First-principles data

| formula | space group | method | remark | energy of mixing from Ba2LuAsO6 and Sr2LuAsO6 in the Fm-3m structure [meV/atom] |
|---|---|---|---|---|
| BaSrLuAsO6 | F-43m | mBEEF | doubtful: the cell and its end members may not have kept one structure | 5.489 |